Simulation summary

Mg4ZnSe5 in I-4m2 / PET-OMat-S (machine-learned potential) / softest optical mode frequency at q = 0 (negative if unstable): 46.31 cm⁻¹
La5Cu4Zn in P4/mmm, (101) surface, film thickness 3.5 Å / PBEsol / density of states within about 0.2 eV of the Fermi energy: 1.363 states/eV per atom